Computed values

KLiSe [P4/nmm] was studied in HSE06 hybrid DFT, where its computed band gap equals 3.62 eV.

Within r2SCAN meta-GGA, barium hexafluoronickelate(IV) (BaNiF6) [R-3, no. 148] is found to have an average volume per atom of 13.2 Å^3/atom.